DFT results

With LDA, we obtain for wurtzite AlN alloyed with Mg and Ti at 16.7% and 16.7% of the cation sites, respectively ((0001)-oriented film at -1% biaxial strain, single Al32Mg8Ti8N48 special quasirandom structure) (remark: not checked against measurements) a unit-cell parameter a of 3.137 angstrom and a c of 5.008 angstrom.